First-principles data

When S at the Σ3 (111)[1-10] symmetric tilt grain boundary (coherent twin) in fcc Rh (1.33 solute atoms per nm²) is calculated with RPBE (remark: the same calculation in r2SCAN missed its lab check), the segregation energy from its most stable site in bulk Rh (negative if bound) (most stable site) is -0.08 eV.